Simulation summary

Li3YGa2O6 [P-31m] was studied in r2SCAN+rVV10, where its volume equals 10.8 Å³ per atom.

Cs6Li5AlAs2Te2Se2 [Pma2] was studied in r2SCAN+rVV10, where its volume equals 30.2 Å³ per atom.

Within r2SCAN+rVV10, MgO2 [Pnnm] is found to have a volume of 9.5 Å³ per atom.

Within GGA-PBEsol, K3Cu2Au11 [P21/m] is found to have a volume of 20.4 Å³ per atom.